Computed values

HgGeF₆ (space group R3̄m), fixed HgHfF₆ cell
functional: HSE
calculated VBM–CBM gap: 4.2 eV

Al₃B₂P₃As₂ (space group R3m), (0001) in-plane biaxial strain of -1.5%
functional: HSEsol
calculated VBM–CBM gap: 0.6 eV